First-principles data

compound & space group & case & functional & remark & result \\
\hline
F-terminated Si(100)-(2×1), one F per dimer atom & - & etch step Cl(g) → Cl (on the site's own Si), with the surface's Si-Si parted (the first reaction of Cl• near the Si-Si dimer bond of (*Si)2(*SiF)SiF), cell area 1.18 nm² & r2SCAN+rVV10 & not checked against measurements; the path was followed in a higher electronic state; without the halogen atom's spin-orbit coupling & reaction energy (from the separated reactants to the product) -1.92 eV \\
amorphous indium-zinc oxide (2:1 In:Zn) & - & O atom (bonded to 4 In; 2.90 Å from the defect) at an O vacancy holding one H (charge +1; as H on metal; the missing O was bonded to 3 In; nearest metals In at 2.0 Å, In at 2.3 Å, In at 3.4 Å, In at 3.6 Å and In at 3.8 Å) & r²SCAN & not checked against measurements; a learned potential made the glass; without the cell's charged background, about 0.2 eV higher per unit of positive charge; with the core hole its sign may differ & initial-state O 1s binding-energy shift (relative to its element's mean in the defect-free film) 0.26 eV; initial-state O 1s binding-energy shift (relative to the same atom without the defect) -0.04 eV \\
P diffusion along the coincidence interface of Ru(0001) with N-terminated TiN(111) & - & lattices matched 16:13 by surface cells, in-plane rotation 13.9°, TiN lattice strained to fit by 0.3% and 0.3% & RPBE & the same calculation in r2SCAN missed its lab check; an idealized interface & energy of the substitutional P above the most stable state of P there 0.00 eV; energy of the pair of substitutional P and a vacancy on Ru sites above the most stable state of P there 0.51 eV; energy of the P interstitial or interstitialcy above the most stable state of P there 1.46 eV \\
rutile TiO2 & P42/mnm & Os on Ti's site, charge +2, spin 1, about C2h symmetry, nucleus: O with 1 Os at 1.95 Å and 2 Ti at 2.00 to 2.01 Å, 1.95 Å from the atom with the most spin, mean of 2 alike & r2SCAN on HSE06 geometries & in a test radical the isotropic part was over 25% off the all-electron value & isotropic ¹⁷O hyperfine coupling a -7.98 MHz; axial ¹⁷O hyperfine coupling b (A∥ = a + 2b) 5.26 MHz \\
gas-phase protonolysis TS for B(CH3)2(NH2) + NH3 → B(CH3)(NH2)2 + CH4 & - & S = 0 pathway & ωB97X-D3(BJ) & - & B-C distance (breaking bond) 1.92 Å; B-C Mayer bond order (breaking bond) 0.67; H-N distance (breaking bond) 1.27 Å; H-N Mayer bond order (breaking bond) 0.43; B-N distance (forming bond) 1.60 Å; B-N Mayer bond order (forming bond) 0.80 \\
superlattice of alternating (111) layers of rock-salt MgO and ZnO & - & cation planes per layer: 2/2, stress: 0, space group: R-3m, axes: pseudocubic, a ≤ b ≤ c & r2SCAN+rVV10 & not checked against measurements & lattice constant a 4.224 Å; lattice constant b 4.224 Å; lattice constant c 4.224 Å; volume per formula unit 18.84 Å³ \\
4H-SiC & - & nearest-neighbor Sc_Si–F_i pair, 4H polytype, charge -2, on the Si site with 4 C at 1.88 to 1.89 Å, atom: Sc with 4 C at 2.13 to 2.18 Å and 1 F at 2.21 Å, part of the defect & r²SCAN & - & Bader charge of Sc (ground state) 1.71 e \\
interstitial H in amorphous In-Zn oxide (In:Zn = 1:5) & - & mean over sites & HSE06 (relaxed in HSE06) + transition-state theory with r2SCAN prefactors & a learned potential made the glass; not checked against measurements; in r2SCAN it would probably ionise first at some sites; a larger cell would probably lower r2SCAN's barrier at some sites & log10 of the lowest-barrier hop's rate per second (charge -1, H moves among the metals, at 100 °C) 0.3 \\
Ti-doped polar orthorhombic Hf0.75Zr0.25O2 (Pca2₁) with Ti on 6.25% of cation sites & - & cell and ions relaxed to zero stress, single Hf23Zr7Ti2O64 SQS cell & r2SCAN+rVV10 & - & effective coordination number of Ti 6.0; mean bond length of Ti 2.022 Å; effective coordination number of Hf 6.8; mean bond length of Hf 2.130 Å; effective coordination number of Zr 6.8; mean bond length of Zr 2.141 Å \\
V & No. 229 & [100] tensile deformation with full transverse and shear relaxation & r²SCAN & past the first instability in r2SCAN & volume change (at 7.5% tensile strain) 2.4 %; volume change (at 10% tensile strain) 3.3 %; volume change (at 12.5% tensile strain) 4.1 %; volume change (at 15% tensile strain) 4.9 %; volume change (at 17.5% tensile strain) 5.5 %; volume change (at 18.8% tensile strain) 5.7 % \\
Ag at the Rh(111)/3C-SiC(111) coincidence interface with Si-terminated SiC & - & one solute atom per 0.75 nm², with SiC strained 0.7% and 0.7% to fit a 4:3 surface-cell match at 30° rotation & GGA-PBEsol & the same calculation in r2SCAN missed its lab check; an idealized interface, with no sites tried inside the SiC; the conductor would break within itself first; includes a transfer of charge that parted faces wouldn't have & Rice-Wang change in the work of separation per solute atom (negative if embrittling) (solute on the SiC fracture surface) -0.86 eV \\
am-Ga2O3 & - & Ga atom (with a share of the trapped electrons; neighbours O at 2.11, 2.17 and 2.18 Å; nearest metal Ga at 3.08 Å; 3.15 Å from the defect) at interstitial H (charge -1; as a hydroxyl; nearest metals Ga at 2.5 Å, Ga at 2.6 Å, Ga at 2.9 Å, Ga at 3.2 Å and Ga at 3.2 Å) & HSE06 on r2SCAN geometries & such values missed their lab check; a learned potential made the glass; it may ionize in a larger cell; metals trap two of the electrons & quadrupole coupling C_Q of ⁷¹Ga 9.9 MHz; field-gradient asymmetry η 0.81 \\
amorphous In-Ga-Zn oxide (In:Ga:Zn = 1:2:1) & - & Zn atom (bonded to 5 O; to 4 O without the defect; 3.97 Å from the defect) at an O vacancy (charge 0; the missing O was bonded to 1 In, 1 Ga and 1 Zn; nearest metals Ga at 1.6 Å, Zn at 1.8 Å, In at 2.5 Å, Zn at 3.2 Å and Ga at 3.3 Å) & r²SCAN & such values missed their lab check; a learned potential made the glass & quadrupole coupling C_Q of ⁶⁷Zn -20.5 MHz; field-gradient asymmetry η 0.88 \\
hexagonal GaN (P63mc) in which Sb substitutes for 1.39% of the N (dopant concentration 6.1×10²⁰ cm⁻³) & - & without spin-orbit coupling, periodic arrangement of neutral dopant atoms, undoped bulk r2SCAN cell dimensions & LAK on r2SCAN geometries & the same calculation in HSE06 missed its lab check; other states lie between the host-like edges & computed change in the band gap on doping (between the host-like band edges) 0.127 eV \\
RhAl & No. 221 & Cd_Rh defect & r²SCAN & not checked against measurements; may not be converged with the cell's size & solution energy (against bulk Cd and bulk Rh) 3.94 eV \\
amorphous In-Ga-Zn-O (In:Ga:Zn = 3:1:2) & - & O atom (neighbours Ga at 1.86 Å (which has 4 O), Ga at 1.88 Å (4 O), Ga at 1.89 Å (3 O); 3.09 Å from the defect) at an O vacancy with one H 3.6 Å away (charge 0; as H on metal; the missing O was bonded to 3 In and 1 Ga; the metals nearest to the vacant site are Zn at 1.7 Å, Ga at 1.8 Å, In at 2.5 Å, Zn at 2.9 Å and Zn at 3.5 Å) & HSE06 on r2SCAN geometries & not checked against measurements; a learned potential made the glass; this form is never the stable one in HSE06 & isotropic ¹⁷O hyperfine coupling -65.5 MHz; principal ¹⁷O hyperfine value (smallest in size) -56.3 MHz; principal ¹⁷O hyperfine value (middle in size) -56.8 MHz; principal ¹⁷O hyperfine value (largest in size) -83.5 MHz \\